Computed values

Compound, Symmetry, Functional, Frequency of the strongest IR mode [1/cm], Absolute infrared intensity of the most intense band [km/mol], sum of infrared (IR) band intensities [km/mol], Maximum polar LO phonon wavenumber [1/cm]
GaZnCuSe3, "Cm, No. 8", r²SCAN, 220, 191, 953, 278
CoF2, "Pa-3, No. 205", r²SCAN+U and HSE06, 333, 468, 695, 511
AuYO3, "P2_1/m, No. 11", r²SCAN, 546, 610, 3142, 710
GaInCu2S4, "I-42m, No. 121", r²SCAN, 241, 533, 1905, 364